DFT results

At the TASK level, an O vacancy decorated with NH near the interface of amorphous HfO2 on amorphous In2O3 (5.4 Å into the amorphous HfO2 from interface 1) (remark: one site in one model; the passivant doesn't stay bonded at the defect; a nearby site is lower; a lower state of another sort isn't counted; includes a wider rearrangement of the stack; the same calculation in HSE06 missed its lab check) shows a +4/+2 trap level above the valence band edge of amorphous In2O3 of 0.98 eV and a +2/0 trap level above the valence band edge of amorphous In2O3 of 0.54 eV.